Simulation summary

Crystal & System & Theory & Remark & Core-level Rh 3d5/2 binding energy (from the Fermi level, calibrated to one measured line) [eV] & Core-level Rh 3d5/2 binding-energy shift (relative to the substrate's own line) [eV] \\
\hline
pristine Rh(111) & surface Rh atom (bonded to H and 9 Rh, and to C and Co of the adsorbate; 0.1 Å above the adsorbate-free surface's top heavy atom) beside reacted dicobalt hexacarbonyl tert-butylacetylene (split into C10H10Co2O4 (on Rh) and 2 × CO (on Rh)), adsorption density 1.01 nm⁻² & PBEsol ΔSCF on r2SCAN+rVV10 geometries & its lab check passed, but had no case like this; other products may be lower & 307.05 & -0.17 \\